DFT results

- gas-phase reaction WF6 + SiCl(OSiH3)3 → WClF5 + SiF(OSiH3)3, second reactant: a molecular model of a chloride; surface modeled: silica: PW6B95-D3(BJ)//ωB97X-D3(BJ) (remark: not checked against measurements) reaction enthalpy at 298 K -18.5 kJ/mol
- the gas-phase reaction Al(N(CH3)2)2(CH3) → AlH(N(CH3)2)(CH3) + CH3NCH2: optB88-vdW//PBE0-D3(BJ) (remark: the same calculation in ωB97M-V missed its lab check) reaction enthalpy at 298 K 154.9 kJ/mol
- gas-phase ligand exchange MoH2Cp2 + Zn(C2H5)2 → MoH(C2H5)Cp2 + ZnH(C2H5): PBE0-D3(BJ)//ωB97X-D3(BJ) (remark: not checked against measurements) reaction enthalpy at 298 K 51.4 kJ/mol
- the gas-phase reaction Si(CH3)3(NHSi(CH3)3) + HOSiH2OSiH2OH → Si(CH3)3(OSiH2OSiH2OH) + Si(CH3)3(NH2), second reactant: a molecular model of a pair of neighbouring silanols; surface modeled: silica: PBE0-D3(BJ)//ωB97X-D3(BJ) (remark: not checked against measurements) reaction enthalpy at 298 K -54.6 kJ/mol
- the gas-phase protolysis B(CH3)3 + HCOOH → B(CH3)2(OCHO) + CH4: r2SCAN-D4//ωB97X-D3(BJ) reaction enthalpy at 298 K -110.3 kJ/mol
- the gas-phase silylation SiH2Cl2 + Si2H6 → SiH3SiH2Cl + SiH3Cl: r2SCAN-D4//ωB97X-D3(BJ) (remark: not checked against measurements) reaction enthalpy at 298 K 10.2 kJ/mol
- gas-phase reaction GeH3(iBu) → GeH2 + isobutane: r2SCAN-D4//PBE0-D3(BJ) (remark: not checked against measurements) reaction enthalpy at 298 K 143.9 kJ/mol
- the gas-phase reaction Ti(OMe)4 + HF → TiF(OMe)3 + MeOH: PBE0-D3(BJ) (remark: not checked against measurements) reaction enthalpy at 298 K -46.1 kJ/mol, reaction entropy at 298 K and 1 bar 15 J/(mol K)